At the vdW-DF-cx level, a zirconium atom occupying a niobium lattice site in SrNbIr (P4/nmm, no. 129) (1-in-8 replacement) (remark: doubtful: it includes the strain energy of another functional's geometry) shows an energy of substitution of -0.74 eV.
At the HSE06 level, SrAu₃Zn₂ (P6/mmm, no. 191) shows a N(E) within ~0.4 eV of EF of 0.327 states/eV per atom.